TaNbO5 (P2/m), +1% biaxial strain in the (100) plane, other dimensions held / SevenNet-0 (machine-learned potential) / energy relative to the unstrained cell: 3.050 meV/atom / mean in-plane stress, positive in tension: 3.773 GPa
R8 Si (R-3), +1% biaxial strain in the (0001) plane / spline MEAM (force field) (remark: doubtful: this method may have relaxed the cell to another structure than the given one) / energy relative to the unstrained cell: 3.934 meV/atom / mean in-plane stress, positive in tension: 3.097 GPa
tetragonal TiZrBa2O6 (P4/mmm), +2% biaxial strain in the (001) plane, other dimensions held / SevenNet-0 (machine-learned potential) / energy relative to the unstrained cell: 12.60 meV/atom / mean in-plane stress, positive in tension: 6.751 GPa
orthorhombic In5N2P3 (Imm2), -1.5% uniaxial strain along [100] / MACE-MPA-0 (machine-learned potential) / energy relative to the unstrained cell: 1.290 meV/atom / uniaxial stress, positive in tension: -1.275 GPa